Calculated properties

Q: What does PBEsol + dilute-defect thermodynamics give for AuAl [P2_1/m] (0.2 at% Au above stoichiometry, axes chosen so that β = 92°) (remark: the same calculation in r2SCAN missed its lab check on diffusion in compounds; a lower path may exist)?
A: The E_a,eff(V_Au, ∥b, 300 °C), formation + migration is 2.23 eV, the E_a = E_f + E_m for diffusion along [010] mediated by Al antisite-vacancy pairs at 300 °C, effective value is 3.92 eV, the E_a = E_f + E_m for diffusion along [010] mediated by Au antisite-vacancy pairs at 300 °C, effective value is 1.05 eV, the effective diffusion activation energy parallel to b at 300 °C, divacancy mechanism, including formation and migration terms is 1.97 eV and the Q_eff for Al interstitial-mediated diffusion, ∥ b, 300 °C (E_f + E_m) is 2.58 eV.